Computed values

Compound  Symmetry  Method  Result
M'-TmTaO4  -  r2SCAN shifted to the HSE06 gap  index of refraction at 589 nm for light polarized 15° from the c-axis 2.03; refractive index along the b axis at 589 nm 2.05; real part of the refractive index at 589 nm with the electric field 21° off the a axis 2.14
La4Ni3Rh  Pmm2  DFT-r2SCAN  number of electrons in occupied 5d states per La atom 2.3; occupied La 5d band centre relative to EF -2.06 eV; number of electrons in occupied 4f states per La atom 0.2; occupied La 4f band centre relative to EF -1.67 eV; number of electrons in occupied 3d states per Ni atom 8.9; occupied Ni 3d band centre relative to EF -1.76 eV
LaMnSi2  Cmcm  DFT-r2SCAN  minimum Si–Si interatomic distance 2.39 Å; first-neighbor distance r(Mn–Si) 2.50 Å; first-neighbor distance r(La–Si) 3.17 Å
Ca2CrTiO6  P21/c  r2SCAN+U  C46 1.1 GPa
ScMnNiGe2  I-4m2  DFT-r2SCAN  Vzz(Ge) -5.52 ×10²¹ V/m²; asymmetry parameter of the electric field gradient at Ge 0.56; Ge quadrupolar coupling constant CQ (absolute value) 26.1 MHz; position of the highest-frequency peak in the germanium NQR spectrum 4.24 MHz
Tl2AgMgBr5  Cmc21  r2SCAN+rVV10  V/N 29 Å^3/atom
Ag2PdCl5  Cmcm  r2SCAN+rVV10  T_lum (film thickness 10 nm) 65 %; width of the hyperbolic region 1.71 eV; average interband dielectric loss factor ε″ over the 800–2500 nm band 2.9
CaPd2AsP  I4/mmm  DFT-r2SCAN  σ_abs/V for a small spherical nanoparticle in water at λ = 400–700 nm 27 μm²/μm³; σ_abs/V for a small spherical nanoparticle in water at λ = 700–1350 nm 6.0 μm²/μm³
C15H14O2  P-1  r2SCAN+rVV10  Bader volume averaged over C sites 10.1 Å^3; Bader volume averaged over H sites 6.2 Å^3; Bader volume averaged over O sites 16.6 Å^3
Ca5Al2Sn  I4/mcm  DFT-r2SCAN  ⟨q_Bader⟩(Ca) 1.29 e; ⟨q_Bader⟩(Al) -1.89 e; ⟨q_Bader⟩(Sn) -2.69 e
Y2Pd3GaAl4  P-4m2  DFT-r2SCAN  resistivity × MFP, worst axis 30.6 ×10⁻¹⁶ Ω m²
Rb3TlPu2Te6  C2/m  r2SCAN+rVV10  first-neighbor distance r(Pu–Te) 3.08 Å; first-neighbor distance r(Tl–Te) 3.32 Å; first-neighbor distance r(Rb–Te) 3.53 Å